formula & space group & system & method & remark & result \\
\hline
NbSi$_6$TaTi & No. 3 & - & GGA-PBEsol & without LO-TO splitting & highest optical phonon frequency at Γ 412 cm^-1 \\
C$_4$O$_6$ & No. 14 & pressure: 4 GPa & r²SCAN+D3(BJ) & - & volume per atom 9.5 Å³/atom \\
V$_2$W & No. 227 & - & SevenNet-l3i5 (machine-learned potential) & - & polycrystalline P-wave velocity 4.782 km s⁻¹; polycrystalline transverse sound velocity 1.589 km s⁻¹; Θ$_D$ (elastic) 221.6 K \\
AsMgPSi & No. 24 & - & HSE & - & computed minimum vertical band gap 1.888 eV \\
InGa2Zn & P4/mmm & - & OFR2 & - & density of electronic states g(E) within roughly 0.2 eV on either side of the Fermi level 0.398 states/eV per atom \\
CaMgSe$_2$ & No. 166 & - & GGA-PBEsol & - & long-wavelength refractive index n$_∞$ averaged over polarisation directions 2.504; extraordinary minus ordinary refractive index 0.010 \\
MoPb$_2$ & No. 140 & - & PET-OMat-S (machine-learned potential) & - & volume per atom 23.3 Å³/atom \\
Ba2Zn4Al2SiGe & Amm2 & -1.5% uniaxial strain along [001] & GGA-PBEsol & - & density of electronic states g(E) within roughly 0.2 eV on either side of the Fermi level 0.373 states/eV per atom; strain energy E$_s$ 1.151 meV atom⁻¹; applied uniaxial stress (σ > 0 for tension) -1.166 GPa \\
Pd5ZnP & P4/mmm & - & GGA-PBEsol & - & min. optical phonon freq. at Γ (imag. as negative) 83.45 cm^-1 \\
Au$_2$BaMgSn & No. 119 & - & HISS & - & computed E$_{gap}$ 0.00 eV \\
Rb2TaSI5 & I4mm & on the lattice of Rb2TaSBr5 & GGA-PBEsol & - & computed minimum vertical band gap 0.308 eV \\
CrFeMn$_2$Ti$_2$ & No. 12 & - & rVV10 & doubtful & density of electronic states g(E) within roughly 0.2 eV on either side of the Fermi level 0.964 states/eV per atom; spin polarization around the Fermi energy 10.71 %; largest atomic spin magnetic moment 1.329 μ_B \\
BaCaFeS$_6$Sr & No. 216 & - & HSE & - & density of electronic states g(E) within roughly 0.2 eV on either side of the Fermi level 0.279 states/eV per atom; spin polarization around the Fermi energy -44.36 %; largest atomic spin magnetic moment 3.080 μ_B \\
AgCaCdLa & No. 99 & - & r²SCAN & - & formation energy -0.32 eV/atom \\
pyrite-type MgSe$_2$ & - & - & PET-OMAD-S (machine-learned potential) & without LO-TO splitting & highest optical phonon frequency at Γ 264 cm^-1 \\
Al$_7$As$_2$P$_4$Sb & No. 1 & - & GGA-PBEsol & - & average high-frequency dielectric constant 9.337; long-wavelength refractive index n$_∞$ averaged over polarisation directions 3.056 \\
B2 CoSi & - & uniaxial [001] strain of +1%, laterally clamped & DFT-LDA & - & min. optical phonon freq. at Γ (imag. as negative) 273.1 cm^-1 \\
CaGaInLa & No. 216 & - & PET-OMat-S (machine-learned potential) & - & volume per atom 28.2 Å³/atom \\
AgRhYZn & No. 216 & - & GGA-PBEsol & - & computed E$_{gap}$ 0.00 eV \\
CrTi$_2$V$_3$ & No. 166 & - & HSE & - & density of electronic states g(E) within roughly 0.2 eV on either side of the Fermi level 0.945 states/eV per atom \\
MgPt$_2$SrTa & No. 119 & - & r²SCAN & - & ρ × λ parallel to the c axis 15.87 10⁻¹⁶ Ω m² \\
Ag$_4$Pd$_2$Pt$_3$ & No. 42 & - & DFT-LDA & - & computed E$_{gap}$ 0.00 eV \\
KN$_2$P & No. 227 & - & PET-OMat-S (machine-learned potential) & - & bulk modulus B 168 GPa \\
ZrNiAl & P63/mmc & - & EAM (force field) & without LO-TO splitting & highest optical phonon frequency at Γ 315 cm^-1 \\